DFT results

Formula; Case; Functional; Remark; Result
clean m-HfO2(-111); one impact of a neutral 25 eV Ar atom, angle of incidence 55° (normal = 0°), 1.80 Å from Hf 1.2 Å below the top and 1.58 Å from O 0.4 Å below the top, 0 K, depth below the topmost host atom, negative for positions above it; r²SCAN molecular dynamics; one trajectory, not a mean; "slab kinetic energy at 1.2 fs 0.00 eV; slab kinetic energy at 7.1 fs 0.00 eV; slab kinetic energy at 13 fs 0.00 eV; slab kinetic energy at 18.9 fs 0.00 eV; slab kinetic energy at 24.8 fs 0.01 eV; slab kinetic energy at 30.8 fs 0.05 eV"
bare GaN(10-10); one impact of a neutral 15 eV Ar atom, incident along the normal, on a line that passes 1.79 Å from N at the top and 1.80 Å from Ga 0.3 Å below the top, slab at 0 K, depths below the host's highest atom, negative above it; r²SCAN molecular dynamics; one trajectory, not a mean; slab kinetic energy at 204.3 fs 5.52 eV
F/Si(100)-(2×1) (two F per dimer, one on each atom); one impact of a neutral 25 eV F atom, normal incidence, impact parameter 1.31 Å to Si (2.5 Å below the top) and 0.63 Å to another Si (3.9 Å below the top), slab at 0 K, depths below the host's highest atom, negative above it; r²SCAN molecular dynamics; one trajectory, not a mean; "slab kinetic energy at 0.6 fs 0.00 eV; slab kinetic energy at 4.5 fs 0.00 eV; slab kinetic energy at 8.4 fs 0.01 eV; slab kinetic energy at 12.4 fs 0.02 eV; slab kinetic energy at 16.3 fs 0.04 eV; slab kinetic energy at 20.1 fs 0.10 eV"
amorphous SiO2 with 1.4 free OH per nm²; one impact of a neutral 25 eV Kr atom, incident along the normal, on a line that passes 0.34 Å from O 0.6 Å below the top and 1.46 Å from Si 1.2 Å below the top, slab at 0 K, depths below the host's highest atom, negative above it; r²SCAN molecular dynamics; "the total energy wasn't well conserved; one trajectory, not a mean; a learned potential made the glass"; "slab kinetic energy at 59.7 fs 7.26 eV; slab kinetic energy at 79.2 fs 6.48 eV; slab kinetic energy at 149.7 fs 8.82 eV; slab kinetic energy at 250.2 fs 8.49 eV; slab kinetic energy at 398.7 fs 6.12 eV; slab kinetic energy at 560.7 fs 4.39 eV"
NH2/NH-terminated amorphous Si3N4 after structural rearrangement; one impact of a neutral 25 eV Ne atom, normal incidence, impact parameters 1.12 Å to N (4.2 Å deep) and 0.41 Å to Si (5.2 Å deep), slab at 0 K, depth measured from the topmost host atom, positive inward; r²SCAN molecular dynamics; "one trajectory, not a mean; a learned potential made the glass"; "slab kinetic energy at 26.4 fs 0.35 eV; slab kinetic energy at 31.5 fs 3.88 eV; slab kinetic energy at 36.5 fs 6.44 eV; slab kinetic energy at 46.9 fs 7.52 eV; slab kinetic energy at 73.9 fs 6.80 eV; slab kinetic energy at 115.9 fs 8.67 eV"